clean Si(001)-2×1, reaction C2H2(g) → C2H2* (addition to dangling bonds; one C atom bonds to each site) at neighbouring atoms of two dimers in one row (bare Si and bare Si), 2.36 nm² cell | r2SCAN+rVV10 (remark: other bonds change too; the saddle may be that of another motion) | ZPE(TS) − ZPE(initial state of the path) -0.10 eV | ΔE_ZPE of the TS with respect to the separated reactants 0.01 eV
α-cristobalite SiO2(101) with 4.9 single Si-OH groups per nm², reaction O-H* + AlMe2Cl → O-AlMeCl* + CH4 (first ligand exchange), periodic surface cell, 1.63 nm² | r2SCAN+rVV10 | zero-point vibrational contribution to the activation energy out of the adsorbed precursor state -0.12 eV | ΔE_ZPE of the TS with respect to the separated reactants -0.06 eV | ZPE correction to the adsorption energy of the unreacted adsorbed state 0.06 eV | change in the reaction energy on including ZPE, for separated reactants going to separated products 0.03 eV
Si(001) surface with a 2×1 surface unit cell and H termination, reaction GeH2(g) + H* → GeH3* (insertion in a surface bond) at a surface Ge atom next to Ge, periodic surface cell, 2.36 nm² | r2SCAN+rVV10 | zero-point vibrational contribution to the activation energy out of the adsorbed precursor state -0.03 eV | ΔE_ZPE of the TS with respect to the separated reactants 0.06 eV | ZPE correction to the adsorption energy of the unreacted adsorbed state 0.09 eV | ΔZPE of reaction (separated reactants → product) 0.14 eV
(0001)-oriented β-Si3N4 covered by NH2 and NH species at respective areal densities of 6.0 and 6.0 per nm², etch step (*N)2(*NH)SnF + H2O(g) → (*N)2SnF(OH)···*NH2 (H2O adding across the Sn-N back bond (to *NH); Sn in place of the reacting Si atom), supercell cross-section 1.50 nm² | r2SCAN+rVV10 | barrier ZPE correction (referenced to the adsorbed initial state) -0.11 eV | ΔE_ZPE of the transition state vs. separated reactants 0.02 eV | zero-point energy correction to the adsorption energy prior to reaction 0.13 eV | ΔZPE of reaction, from isolated reactants to product 0.14 eV